Compound	Space group	Functional	Result	measured
Ca2Rh3Sb	R-3m, no. 166	r²SCAN	electric field gradient (EFG) Vzz at calcium nuclei -0.42 ×10²¹ V/m²; Ca-site field-gradient asymmetry parameter 0.00; magnitude of the Ca quadrupole coupling constant 0.414 MHz; highest pure quadrupole resonance frequency of calcium 0.089 MHz; electric field gradient (EFG) Vzz at rhodium nuclei -5.49 ×10²¹ V/m²; Rh-site field-gradient asymmetry parameter 0.03	-
CsTlSnBr6	P312, no. 149	r2SCAN+rVV10	electron effective mass for density of states calculations 1.6 m₀; effective conduction band density of states (300 K) 5.3e+19 cm⁻³; gap to the next-higher conduction band 2.49 eV; hole eff. mass 5.5 m₀; DOS effective mass m*_DOS (holes) 5.6 m₀; effective density of states in the valence band at 300 K 3.3e+20 cm⁻³	-
CuGeAsTe	R3m, no. 160	HSE06	calculated bandgap energy 0.00 eV	-
AgIn2F7	R-3m, no. 166	HSE06	calculated minimum direct energy gap 2.72 eV; calculated fundamental gap including spin–orbit effects 2.60 eV; calculated smallest same-k valence-to-conduction gap with SOC 2.60 eV	-
La3ZnN	Pm-3m, no. 221	r2SCAN+rVV10	reflectance at a wavelength of 450 nm 53 %; reflectance at a wavelength of 550 nm 58 %; reflectance at a wavelength of 633 nm 62 %; reflectance at a wavelength of 650 nm 62 %	-
Ca3Rh2Zn9	Immm, no. 71	r²SCAN	optical absorption per unit volume of a small spherical particle in water between 400 and 700 nm 23 μm²/μm³; optical absorption per unit volume of a small spherical particle in water between 700 and 1350 nm 4.0 μm²/μm³	-
scheelite-type SrZnF4	-	r²SCAN	pressure coefficient of the band gap dE_g/dP 58.3 meV/GPa; calculated bandgap volume deformation potential αV -3.84 eV; calculated logarithmic volume derivative of the minimum direct bandgap -3.84 eV; inverse volume compressibility 65.9 GPa	-
CsBaBiI6	P312, no. 149	r2SCAN+rVV10	mean atomic volume 53.6 Å3/atom	-
PbAl3(BO3)4	R32, no. 155	HSE06	calculated bandgap energy 0.00 eV	-
C4N5S3	P-1, no. 2	r2SCAN+rVV10	elastic constant C45 1.4 GPa; elastic constant C46 2.3 GPa; elastic constant C56 1.3 GPa	-
Y6Ru2Ga	Immm, no. 71	r²SCAN	unscreened Drude plasma energy 1.60 eV; lowest bare plasma energy over all polarisations 1.52 eV; energy of the lowest plasmon mode 12.58 eV; negative of the ratio of the real to the imaginary part of the permittivity at 633 nm 0.05; solar absorptance of an opaque sample 43 %; visible light transmittance of a 10 nm film 21 %	-
CaTi2WO8	C2/m	r²SCAN	elastic constant C11 118 GPa; elastic constant C12 60.6 GPa; elastic constant C13 -11.5 GPa; elastic constant C22 387 GPa; elastic constant C23 164 GPa; elastic constant C33 281 GPa	-
rosickyite (sulphur)	-	r2SCAN+rVV10 shifted to the HSE06 gap	c-axis refractive index at 589 nm 2.12; refractive index n at 589 nm for polarisation normal to (100) 2.41; n (E ∥ b, λ = 589 nm) 2.53	S (Fddd): refractive index = 2.038 (native sulphur)
KNa2LiRh2O6	C2/m, no. 12	r²SCAN	Rh–O nearest-neighbor distance 1.95 Å; Li–O nearest-neighbor distance 2.01 Å; Na–O nearest-neighbor distance 2.33 Å; K–O nearest-neighbor distance 2.52 Å	-
Pd3Au12Zn	P4/mmm, no. 123	r²SCAN	imaginary part of the interband dielectric function at 3 eV 8.4; imaginary part of the interband dielectric function at 5 eV 5.1	-
Zr7N8	P-1	r²SCAN	N(EF) 0.23 per eV per atom	-
Ir2Zn3Al8	Cmmm, no. 65	r²SCAN	reflection dip wavelength λ_dip 610 nm; dip reflectivity R_dip 48 %	-
C12H14AgF6N6P	C2/c, no. 15	r2SCAN+rVV10 shifted to the HSE06 gap	principal refractive index at 589 nm (33° from a) 1.62; n (E ∥ b, λ = 589 nm) 1.84; 589 nm refractive index for polarization 50° off the c-axis 1.96	-
Tl3UI7	P1, no. 1	r2SCAN+U	average Bader volume per Tl atom 35.2 Å3; average Bader volume per U atom 22.6 Å3; average Bader volume per I atom 49.5 Å3	-
AuI7	P-1, no. 2	r2SCAN+rVV10	effective mass of holes at an angle of 13° to [1−11] 0.35 m₀; effective mass of holes at an angle of 17° to [110] 1.3 m₀; effective mass of holes at an angle of 2° to [1−1−1] 6.9 m₀	-
LaMg6Ag	R-3m, no. 166	r²SCAN	average Bader volume per La atom 30.5 Å3; average Bader volume per Mg atom 19.8 Å3; average Bader volume per Ag atom 44.2 Å3	-
Sc3Cu4Sn2Si2	Immm, no. 71	r²SCAN	Cu–Si nearest-neighbor distance 2.44 Å; Cu–Sn nearest-neighbor distance 2.62 Å; Sc–Cu nearest-neighbor distance 2.78 Å; Sc–Sn nearest-neighbor distance 2.83 Å	-
Tl3LaSm2S6	C2/m, no. 12	r2SCAN+rVV10 shifted to the HSE06 gap	n∞ 2.56; ε∞ 6.53; n at 589 nm 2.73; zero-frequency electronic birefringence Δn(0) 0.031; Δn at 589 nm 0.041; lowest photon energy with direct absorption coefficient α_dir ≥ 1 μm⁻¹ 3.18 eV	-
Fe5O8	C2/m, no. 12	r2SCAN+U	average Bader volume per Fe atom 7.8 Å3; average Bader volume per O atom 12.7 Å3	-